DFT results

HSE06 gives the (11-20) surface of LaYBi2 (space group R-3m) (11.3 Å film) (remark: doubtful: it includes the strain energy of another functional's geometry) a surface energy per unit area of 1.0 J/m^2.
optB86b-vdW gives a (1 0 1)-oriented intermetallic Ca$_{2}$Rh surface (space group I4/mcm) (11.5 Å film) (remark: doubtful: it includes the strain energy of another functional's geometry) a surface energy per unit area of 0.8 J/m^2.
PBEsol predicts that a (1 1 0)-oriented intermetallic TiAuAl surface (space group F$\bar{4}$3m) (10.7 Å film) has a surface energy per unit area of 2.0 J/m^2.
r2SCAN gives the (0 1 0) surface plane of magnesium zinc sulfide MgZn$_{2}$S$_{3}$ (space group Imm2) (17.4 Å film) a surface energy per unit area of 0.5 J/m^2.
PET-OMAD-S (machine-learned potential) gives the (10-10) surface of BaCu2Al (space group R-3m) (12.3 Å film) a surface energy per unit area of 1.0 J/m^2.
PBEsol gives the (110) surface of MgRhPdZn (space group F-43m) (6.4 Å film) a surface energy per unit area of 1.7 J/m^2.
HSE06 predicts that a (0 1 0)-oriented intermetallic CaScNi$_{2}$Al$_{4}$ surface (space group Amm2) (10.0 Å film) (remark: doubtful: it includes the strain energy of another functional's geometry) has a surface energy per unit area of 1.6 J/m^2.
HSE12s predicts that the (1 1 1) surface plane of palladium silver boride Pd$_{6}$Ag$_{2}$B (space group Fm$\bar{3}$m) (9.3 Å film) (remark: doubtful: it includes the strain energy of another functional's geometry) has a surface energy per unit area of 1.0 J/m^2.
PET-OMAD-S (machine-learned potential) predicts that the (100) surface of PdTi2Ge2 (space group P4/mbm) (6.4 Å film) has a surface energy per unit area of 1.8 J/m^2.
r2SCAN predicts that a (0 1 0)-oriented intermetallic MoRu$_{3}$Ni$_{2}$ surface (space group Amm2) (8.0 Å film) (remark: doubtful: it includes the strain energy of another functional's geometry) has a surface energy per unit area of 2.9 J/m^2.
r²SCAN+SOC predicts that the (10$\bar{1}$0) surface plane of magnesium copper antimonide MgCuSb (space group P6$_{3}$mc) (11.2 Å film) (remark: doubtful: it includes the strain energy of another functional's geometry) has a surface energy per unit area of 0.9 J/m^2.
PET-OMat-S (machine-learned potential) predicts that the (11-20) surface of HfAuAl (space group P-6m2) (6.6 Å film) has a surface energy per unit area of 1.6 J/m^2.
PET-OMat-S (machine-learned potential) predicts that the (11$\bar{2}$0) surface plane of zirconium gallium carbide Zr$_{2}$GaC (space group R3m) (4.9 Å film) has a surface energy per unit area of 1.9 J/m^2.
r2SCAN predicts that the (0 0 1) surface plane of scandium palladium phosphide ScPdP (space group Pnma) (14.9 Å film) has a surface energy per unit area of 1.9 J/m^2.
HSE06 predicts that the (11$\bar{2}$0) surface plane of strontium platinum arsenide SrPtAs (space group P$\bar{6}$m2) (4.3 Å film) (remark: doubtful: it includes the strain energy of another functional's geometry) has a surface energy per unit area of 0.8 J/m^2.
PBEsol gives the (110) surface of HfAuCuIn (space group F-43m) (9.2 Å film) a surface energy per unit area of 1.4 J/m^2.